Computed values

Compound; Symmetry; Case; Functional; Remark; Result; measured
YAuSi; P63mc; (11-20) surface, 6.4 Å film; HSE06 hybrid DFT; -; theoretical E_g 0.00 eV; -
copper diphosphide (001); P2_1/c; film 10.3 angstroms in thickness; DFT (PBEsol); -; work function 5.27 eV; -
TiSn2TaS8; P2/m; -; r2SCAN+D3(BJ); -; V/N 21.6 Å³/atom; -
BaIr8P4 (110); I4/m; film 14.6 angstroms in thickness; r2SCAN meta-GGA; -; surface energy 1.85 J/m2; -
YRuP; P-62m; -; HSE06 hybrid DFT; -; electronic DOS in a window of about ±0.4 eV centered on the Fermi energy 0.218 states/eV per atom; -
Mn3Si; Fm-3m; -; HSE06 hybrid DFT; doubtful: the run may have ended in a false, metastable or unconverged electronic or spin state; "electronic DOS in a window of about ±0.4 eV centered on the Fermi energy 0.325 states/eV per atom; spin polarization near E_F -88.83 %; maximum local spin moment 1.329 μ_B"; ordered moment = 1.72 μB (D0_3, for Mn, 4.2 K, C site)
ScV2B6; P6/mmm; Vac_V^{0}, 27 atoms per supercell; PBEsol+DMFT; -; "largest long-lived d-shell local moment in the paramagnetic state 0.116 μ_B; max. instantaneous d moment 1.776 μ_B"; -
Li2CrO2F; P-3m1; V_F^{0}, 24 atoms per supercell; r2SCAN meta-GGA; "not the ground state; doubtful: the cell isn't fully relaxed"; "total magnetic moment per cell 13 μ_B; maximum local spin moment 2.604 μ_B"; -
Au5Ag4Al; P4/mmm; -; PET-MAD-S 1.6 (machine-learned potential); -; V/N 17.3 Å³/atom; -
Na2ThF6; P-31m; V_Na^{0}, 27-atom simulation cell, with respect to the elemental phases; SevenNet-0 (machine-learned potential); -; formation energy 5.02 eV; -
Mo2SSe2Te; -; Sb substituting for Te in a sheet, 25% Sb; HSE06 hybrid DFT; doubtful; electron affinity χ 5.02 eV; -
InVCGe; -; 2D sheet; DFT-LDA; doubtful; work function 4.14 eV; -
ScHfSn; P4/nmm; -; OFR2; -; electronic DOS in a window of about ±0.2 eV centered on the Fermi energy 0.610 states/eV per atom; -
AgGa3Al; P6_3mc; -; WC; doubtful; electronic DOS in a window of about ±0.2 eV centered on the Fermi energy 0.337 states/eV per atom; -
In3Ga2Sn2 (100); C2/m; film 10.2 angstroms in thickness; MS0; doubtful: it includes the strain energy of another functional's geometry; surface energy 0.50 J/m2; -
GaAl4P4As (100); Imm2; film 5.8 angstroms in thickness; HSE06 hybrid DFT; -; surface energy 0.98 J/m2; -
MgAg2Cu (110); Fm-3m; film 6.7 angstroms in thickness; HSE06 hybrid DFT; doubtful: the k-mesh, or the interpolation on it, may be too coarse; work function 4.12 eV; -
TiHfTaSe6; Cm; sheet, 1 layer; DFT-LDA; -; work function 5.29 eV; -
HfNbSn2S8; Pm; sheet, 2 layers; MS-PBEl; doubtful; work function 5.61 eV; -
MnNiS4; Imma; -; DFT (PBEsol); not the ground state; formation energy -0.44 eV per atom; -
Hf5AgSn3; P6_3/mcm; Zr_Hf (7-fold site), 1 out of 20; DFT-LDA; doubtful: it includes the strain energy of another functional's geometry; ΔE_sub -0.32 eV; -
RbNbS3; Cmc21; (010) surface, 12.1 Å film; r2SCAN meta-GGA; doubtful: so small a gap may close between the k-points; theoretical E_g 0.04 eV; -
NiCu2Zn3 (110); P4/mmm; film 3.7 angstroms in thickness; DFT (PBEsol); -; surface energy 1.55 J/m2; -
stannite silver zinc tin sulfide; -; As_Sn, 1 out of 4; HSE06 hybrid DFT; doubtful: it includes the strain energy of another functional's geometry; ΔE_sub 2.12 eV; -